compound  space group  case  functional  remark  result  measured
CuGaTi4Zn6  P2/c  superlattice period 2 + 2  r2SCAN meta-GGA  -  D(E) averaged from about 0.4 eV below to about 0.4 eV above E_F 0.446 states/eV per atom; spin polarisation near the Fermi level 1.44 %; largest local spin magnetic moment μ_spin 1.166 μ_B  -
FeRuV2  P4/mmm  superlattice period 1 + 1  TM  -  D(E) averaged from about 0.4 eV below to about 0.4 eV above E_F 1.050 states/eV per atom; spin polarisation near the Fermi level 36.89 %; largest local spin magnetic moment μ_spin 1.623 μ_B  -
CoIr2Ni  I-4m2  -  AM05  -  D(E) averaged from about 0.4 eV below to about 0.4 eV above E_F 1.362 states/eV per atom  -
CuAl2-type Ta2Ni  I4/mcm  -  HSE06 hybrid DFT  -  D(E) averaged from about 0.4 eV below to about 0.4 eV above E_F 0.660 states/eV per atom  -
Nb2C  P-3m1  -  DFT-LDA  -  D(E) averaged from about 0.4 eV below to about 0.4 eV above E_F 0.534 states/eV per atom  -
ordered Hf0.5Ti0.5Nb2  C2/m  superlattice period 2 + 2  BEEF-vdW  -  D(E) averaged from about 0.4 eV below to about 0.4 eV above E_F 1.478 states/eV per atom  -
CuInPtZr  P42/mmc  -  DFT (PBEsol)  -  D(E) averaged from about 0.4 eV below to about 0.4 eV above E_F 0.422 states/eV per atom  -
Co4LiGaGe2  P4/mmm  1 + 1 superlattice  r2SCAN meta-GGA  -  D(E) averaged from about 0.4 eV below to about 0.4 eV above E_F 0.575 states/eV per atom  -
AuIn2  P63/mmc  -  r2SCAN meta-GGA  -  D(E) averaged from about 0.4 eV below to about 0.4 eV above E_F 0.356 states/eV per atom  -
A15 Mo3Pt  -  -  LAK  -  D(E) averaged from about 0.4 eV below to about 0.4 eV above E_F 0.921 states/eV per atom  -
Cr4In  I4/m  -  DFT (PBEsol)  not the ground state; doubtful  D(E) averaged from about 0.4 eV below to about 0.4 eV above E_F 0.821 states/eV per atom  -
Ba2Ca2CdMg3  Fmmm  superlattice period 1 + 1  r2SCAN+SOC  -  D(E) averaged from about 0.4 eV below to about 0.4 eV above E_F 0.816 states/eV per atom  -
Ba2Cu3MgP4  P-4m2  -  TASK  -  D(E) averaged from about 0.4 eV below to about 0.4 eV above E_F 0.177 states/eV per atom  -
CCr2N  C2/m  superlattice period 2 + 2  DFT-LDA  -  D(E) averaged from about 0.4 eV below to about 0.4 eV above E_F 0.543 states/eV per atom  -
AuCuIn2Pt4  P4/nmm  superlattice period 2 + 2  r2SCAN meta-GGA  -  D(E) averaged from about 0.4 eV below to about 0.4 eV above E_F 0.291 states/eV per atom  -
CdInPt10  Cmmm  superlattice period 1 + 1  r2SCAN meta-GGA  doubtful: the average over energy may be far from the value at the Fermi level itself, and can even change the other way  D(E) averaged from about 0.4 eV below to about 0.4 eV above E_F 0.811 states/eV per atom  -
Ni3Pt  P63/mmc  -  TASK  -  D(E) averaged from about 0.4 eV below to about 0.4 eV above E_F 1.391 states/eV per atom; spin polarisation near the Fermi level -80.71 %; largest local spin magnetic moment μ_spin 0.887 μ_B  -
Ba2Mg4Au2ZnCd  P4mm  1 + 1 superlattice  DFT (PBEsol)  -  D(E) averaged from about 0.4 eV below to about 0.4 eV above E_F 0.635 states/eV per atom  -
PbZr3  I4/mmm  -  LAK  -  D(E) averaged from about 0.4 eV below to about 0.4 eV above E_F 0.926 states/eV per atom  -
L12 Pd3Ti  -  -  r2SCAN meta-GGA  doubtful: the average over energy may be far from the value at the Fermi level itself, and can even change the other way  D(E) averaged from about 0.4 eV below to about 0.4 eV above E_F 0.808 states/eV per atom  -
ordered RhAl0.5Ga0.5  R-3m  superlattice period 4 + 4  r2SCAN meta-GGA  -  D(E) averaged from about 0.4 eV below to about 0.4 eV above E_F 0.375 states/eV per atom  -
SbSeU  P4/nmm  -  BEEF-vdW  -  D(E) averaged from about 0.4 eV below to about 0.4 eV above E_F 1.495 states/eV per atom; spin polarisation near the Fermi level 84.74 %; largest local spin magnetic moment μ_spin 2.564 μ_B  ordered moment = 1.5 μB (ZrSiS type, for U)
AgCuIn2  P-6m2  -  DFT (PBEsol)  -  D(E) averaged from about 0.4 eV below to about 0.4 eV above E_F 0.324 states/eV per atom  -
Y3TiO  Pm-3m  -  DFT (PBEsol)  -  D(E) averaged from about 0.4 eV below to about 0.4 eV above E_F 1.217 states/eV per atom; spin polarisation near the Fermi level 2.39 %  -